Relaxed structures from a DFT study of Mg on Hf's site next to Ti on Hf's site in HfZrO4 (Pc); polar orthorhombic phase, Hf and Zr in alternate (001) planes

They can include metastable forms, forms that only their symmetry keeps from distorting, and reference structures, such as a clean host or a free molecule. Many lattices were held, and may come from another functional. Learned potentials proposed many of the starting structures, and made any amorphous part.

A supercell with the defect (22 Hf, 1 Mg, 96 O, 1 Ti and 24 Zr atoms, charge -1, net moment 1 μB), relaxed in HSE06:
144
Lattice="-5.2731 -10.1022 5.0861 -5.25 5.0511 -10.1482 5.2808 -5.0511 -10.1641" pbc="T T T"
Zr -0.147 -1.156 -17.795
O -1.386 0.189 -16.481
O -1.492 -4.955 -16.431
O -0.724 -2.219 -15.969
Ti -2.368 -6.346 -15.168
Hf 0.171 -3.875 -15.217
Hf -2.429 -1.171 -15.225
Mg -4.996 -8.982 -15.052
O -3.75 -5.272 -14.051
O -3.809 -0.177 -13.957
O -1.179 0.184 -13.962
O -1.15 -4.859 -13.934
O -1.912 -7.224 -13.495
O -4.54 -2.896 -13.422
O 0.716 -2.859 -13.434
O -1.917 -2.182 -13.432
O -4.535 -7.929 -13.291
Zr -2.805 -8.916 -12.682
Zr -5.392 -6.267 -12.68
Zr -0.135 -6.223 -12.696
Zr -2.764 -3.906 -12.73
Zr 2.498 -3.887 -12.707
Zr -0.149 -1.18 -12.686
Zr -2.79 1.205 -12.673
O 3.773 -4.954 -11.491
O -4.042 -10.29 -11.376
O -1.412 -9.926 -11.413
O -4.029 -5.232 -11.432
O 1.188 -5.196 -11.418
O -1.419 -4.869 -11.406
O -4.043 -0.176 -11.402
O -1.424 0.186 -11.406
O -0.732 -7.249 -10.908
O -3.344 -2.854 -10.88
O 1.991 -2.839 -10.884
O -5.976 -2.199 -10.878
O -0.696 -2.192 -10.876
O -3.351 2.207 -10.862
O -3.331 -7.914 -10.827
O -5.972 -7.229 -10.833
Hf 0.198 -8.904 -10.178
Hf -2.46 -11.273 -10.145
Hf -5.075 -8.915 -10.135
Hf -2.446 -6.225 -10.144
Hf 2.834 -6.208 -10.143
Hf -5.072 -3.872 -10.15
Hf 0.18 -3.873 -10.147
Hf -2.455 -1.18 -10.149
Hf -5.078 1.178 -10.123
O -3.819 -10.274 -8.86
O -1.192 -9.895 -8.906
O -3.825 -5.221 -8.895
O 1.427 -5.223 -8.898
O -6.459 -4.861 -8.873
O -1.184 -4.868 -8.89
O 4.041 -4.885 -8.894
O -3.82 -0.184 -8.88
O -6.455 0.179 -8.851
O -1.187 0.173 -8.888
O 0.707 -7.904 -8.385
O 0.728 -2.848 -8.378
O -7.181 -2.189 -8.358
O -1.919 -2.187 -8.357
O -1.912 -12.276 -8.327
O -4.564 -7.914 -8.324
O 3.34 -7.252 -8.35
O -7.195 -7.216 -8.33
O -1.93 -7.218 -8.34
O -4.562 -2.866 -8.336
O -4.56 2.177 -8.335
Zr -0.137 -11.242 -7.69
Zr -2.792 -8.905 -7.588
Zr 2.47 -8.93 -7.576
Zr -5.428 -6.221 -7.6
Zr -0.142 -6.237 -7.608
Zr -8.073 -3.851 -7.568
Zr -2.788 -3.861 -7.604
Zr 2.511 -3.878 -7.639
Zr -5.448 -1.193 -7.566
Zr -0.154 -1.184 -7.61
Zr -2.799 1.194 -7.602
O 1.084 -10.198 -6.419
O -4.085 -10.264 -6.304
O -1.47 -9.988 -6.334
O -9.262 -5.188 -6.307
O -4.038 -5.23 -6.332
O 1.226 -5.221 -6.336
O -1.41 -4.866 -6.33
O -6.665 -4.823 -6.311
O -4.077 -0.161 -6.326
O -1.418 0.179 -6.337
O -0.704 -12.394 -5.796
O -3.36 -7.901 -5.781
O 1.897 -7.881 -5.804
O -0.735 -7.271 -5.821
O -5.999 -7.225 -5.794
O -3.358 -2.842 -5.804
O 1.921 -2.848 -5.797
O -8.546 -2.631 -5.774
O -0.721 -2.202 -5.82
O -3.35 2.194 -5.776
O -5.971 -2.175 -5.73
Hf -5.115 -8.894 -5.057
Hf 0.18 -8.937 -5.079
Hf -7.75 -6.187 -5.059
Hf -2.445 -6.221 -5.071
Hf -5.079 -3.877 -5.053
Hf 0.195 -3.856 -5.061
Hf -2.44 -1.179 -5.063
Hf -2.514 -11.242 -5.024
O -3.836 -10.253 -3.792
O -1.181 -9.941 -3.824
O -3.818 -5.221 -3.812
O -6.462 -4.87 -3.8
O -1.179 -4.887 -3.81
O -3.821 -0.19 -3.81
O -1.183 0.187 -3.826
O -9.072 -5.268 -3.738
O -4.563 -7.909 -3.26
O -7.188 -7.244 -3.264
O -1.918 -7.237 -3.28
O -4.561 -2.871 -3.263
O 0.701 -2.849 -3.267
O -1.912 -2.191 -3.3
O -1.945 -12.257 -3.246
Zr -2.784 -8.901 -2.512
Zr -5.436 -6.228 -2.519
Zr -0.142 -6.246 -2.532
Zr -2.776 -3.851 -2.53
Zr -0.138 -1.128 -2.47
O -4.052 -5.223 -1.262
O -4.054 -10.277 -1.249
O -1.419 -9.906 -1.247
O -1.416 -4.871 -1.246
O -3.361 -7.89 -0.73
O -5.996 -7.239 -0.698
O -3.366 -2.833 -0.743
O -0.72 -2.204 -0.705
Hf -2.46 -11.269 0.014
Hf -5.09 -8.92 0.012
Hf -2.449 -6.226 0.012
O -3.837 -5.222 1.243
O -3.834 -10.253 1.274
O -4.557 -7.895 1.792
